{"compound": "(010)-oriented MnAl2GeN4 surface", "space_group": "Pmn2_1, no. 31", "method": "r2SCAN", "E_surf [J/m²]": 1.94}
{"compound": "(112)-oriented LaIr2Ge2 surface", "space_group": "P4/nmm, no. 129", "method": "r2SCAN", "E_surf [J/m²]": 1.33}
{"compound": "(110)-oriented MgAl2GeP4 surface", "space_group": "Pmn2_1, no. 31", "method": "r2SCAN", "E_surf [J/m²]": 0.83}
{"compound": "(01-12)-oriented AuHf4Te8 surface", "space_group": "P-3m1, no. 164", "method": "r2SCAN", "remark": "perhaps lowered by a distortion", "E_surf [J/m²]": 0.13}